Calculated properties

r²SCAN run on nickel platinum boride (NiPt3B2) (space group Pm) finished: formation energy = -0.2 eV/atom
r²SCAN run on CeTb2N3 (space group P-3m1) finished: formation energy = -1.9 eV/atom